r²SCAN+rVV10 gives Fr₅PaO₅ in C2/m, no. 12 an energy above hull of 0.0 meV/atom, a density of 8.17 g/cm³ and a formation energy with spin-orbit coupling of -2.158 eV/atom. r²SCAN+rVV10 gives SrLaAgS3 in P21/m a hole mass (along b) of 0.40 m_e, a hole mass (at 2° from a) of 2.1 m_e and a hole mass (at 2° from the normal to the ab plane) of 7.5 m_e.